r2SCAN+rVV10 on rev-vdW-DF2 geometries run on bare Cu(111), ordered monolayer of the alcohol C12H26O (R-OH → RO* + ½ H2, R = dodecyl), 4.55 molecules per nm², 1 per cell (remark: not checked against measurements) finished: energy of reaction per attached molecule starting from the unfunctionalised substrate and the gas (negative if downhill) = -1.35 eV, substrate work function before coating = 4.94 eV